First-principles data

PBE gives the point defect Pt_Br (q = 0) in potassium platinum bromide K2PtBr4 (P4/mmm) (+2.4% biaxial strain in the (001) plane of the ordered structure, 28-atom supercell) a net spin moment of the cell of 1 μB and a largest spin moment on one atom of 0.589 μB.
PBE gives the (10-10) face of Rh-Pt compound RhPt (R-3m) (thickness t = 6.3 Å) (remark: doubtful: it includes the strain energy of another functional's geometry) a surface energy of 1.94 J/m².
SevenNet-l3i5 (machine-learned potential) gives the (100) surface of orthorhombic MgSiN2 (Pna21) (10.6 Å film) a surface energy of 1.90 J/m².
revPBE predicts that the tin sulfide SnS2 (Fdd2) has a volume of 33.5 Å³ per atom.
LDA gives a neutral F interstitial in PbSiGe2 (P-4m2) (32-atom cell, from the pure elements) (remark: doubtful: it includes the strain energy of another functional's geometry) a formation energy of -2.61 eV.
PBEsol predicts that the point defect V_Sn (q = 0) in Br1 Cs2 I5 Sn1 (I4mm) (36-atom cell, μ_i = μ_i(pure element)) (remark: doubtful) has a formation energy of 3.34 eV.
PBE gives the (010) face of Mg-Cd compound Mg5Cd (C2/m) (thickness t = 4.8 Å) a surface energy of 0.75 J/m².
HSE06 gives the (11-20) face of Ge2 Se3 Sn1 (P3m1) (thickness t = 6.0 Å) an ionization energy of 4.75 eV.
PBE gives the indium gallium aluminum oxide In2GaAlO6 (R-3) a hole mass (harmonic mean over directions) of 1.441 m_e.
PBE gives the point defect V_Nb (q = 0) in trigonal LiNbO3 (40-atom simulation cell) a calculated widest gap near the Fermi level of 2.073 eV and a calculated gap between filled and empty levels of 0.000 eV. As measured, undoped LiNbO3 (R3c) has a band gap of 4.19 eV (ultraviolet reflectivity).
PBEsol predicts that the cobalt zinc oxide CoZn3O4 (Pm) has a lattice constant a of 5.212 Å, a lattice constant b of 3.206 Å and a lattice constant c of 5.589 Å.
PET-MAD-S 1.6+D3(BJ) (machine-learned potential) gives the (010) face of Cl3 Li2 N3 Na1 Sc3 (Cm) (thickness t = 10.0 Å) a surface energy of 1.43 J/m².